Computed values

| Formula | Symmetry | Method | E_f [eV atom⁻¹] |
|---|---|---|---|
| HfRu2Be3 | P6/mmm | DFT (PBE) | -0.27 |
| cubic GaGd3N | Pm-3m | r2SCAN meta-GGA | -1.01 |
| rhombohedral CsO12V3Zr2 | R-3c | DFT (PBEsol) | -2.79 |
| hexagonal Cl9Mo2Rb3 | P63/mmc | r²SCAN+rVV10 | -1.79 |